Simulation summary

r2SCAN+rVV10 run on rhombohedral Ga2ZrI6 (#148) finished: DOS effective mass md* of the conduction band = 11 m₀, effective density of states in the conduction band at 300 K = 8.9e+20 per cm³, energy difference between the first and second conduction bands = 0.00 eV, mh* = 0.52 m₀, m*_DOS,h = 0.68 m₀, effective DOS Nv (T = 300 K) = 1.4e+19 per cm³
r²SCAN run on orthorhombic RbNb3O6(TeO3)2 (#57) finished: DOS effective mass md* of the conduction band = 3.5 m₀, effective density of states in the conduction band at 300 K = 1.6e+20 per cm³, energy difference between the first and second conduction bands = 0.00 eV, mh* = 5.0 m₀, m*_DOS,h = 7.0 m₀, effective DOS Nv (T = 300 K) = 4.7e+20 per cm³